Computed values

1. Pt3Bi2Se2 (I213): PBEsol, harmonic lowest optical phonon at Γ (negative if imaginary) by PBEsol 9 cm⁻¹, highest phonon at Γ without the LO shift by PBEsol 222 cm⁻¹, lowest phonon among the waves that double the cell (negative if imaginary) by PBEsol -23 cm⁻¹, most imaginary phonon (negative, or 0 if there is none) by PBEsol -23 cm⁻¹, top of the phonon spectrum by PBEsol 223 cm⁻¹
2. Ca3CdO4 (Cmmm): r2SCAN energy of formation -2.74 eV per atom
3. rock-salt TaC: the Boltzmann equation for a metal (r2SCAN, scaled by Ziman's formula, with PBEsol's spin-orbit correction) phonon-limited resistivity at 77 K by Ziman's formula in r2SCAN, with any correction for spin-orbit coupling 3.33 μΩ cm
4. stannite-type Cu2HgGeTe4, temperature: 300: HSE06 share of the heat-carrying phonons' scattering that is by four-phonon collisions at 300 K by the Boltzmann equation in HSE06 18.9 %, free path beyond which half of the heat is carried at 300 K by the Boltzmann equation in HSE06 109.2 nm
5. Ba2Zr3S8 (C2/m), (31-1) facet: r2SCAN ionization potential 5.91 eV
6. KInTe2 (I4/mcm): Boltzmann equation in r2SCAN share of the lattice thermal conductivity that is tunnelling between modes at 300 K by the Boltzmann equation in r2SCAN 4.76 %, ratio of the best direction's lattice thermal conductivity to the worst's at 300 K by the Boltzmann equation in r2SCAN 3.48, lattice thermal conductivity in its worst direction at 300 K by the Boltzmann equation in r2SCAN 0.75 W/(m K), mean width of the phonons, as a share of their frequency, at 300 K by the Boltzmann equation in r2SCAN 2.88 %, mean lattice thermal conductivity in r2SCAN at 300 K 1.36 W/(m K)
7. Ca3Cr2Si4O14 (C2/c): HSE06 theoretical band gap 4.35 eV
8. GaOF (Pmn21): HSE06 with spin-orbit coupling where it matters, averaged at 300 K, over all directions mean hole mass in HSE06 1.64 mₑ
9. ZnAlPS (R3m): HSE06 theoretical least direct gap 3.09 eV, density 3.19 g/cm³, energy above competing phases -5 meV/atom
10. Gd3NSe3 (Pnma): r2SCAN (remark: the magnetic order is undecided) net moment 1.00 μB per atom
11. AlTa2O6 (P42/mnm): TASK theoretical band gap 1.23 eV
12. Ru3Si7 (Im-3m): PBEsol density 5.73 g/cm³, energy above competing phases 104 meV/atom, states at Fermi level 0.36 per eV per atom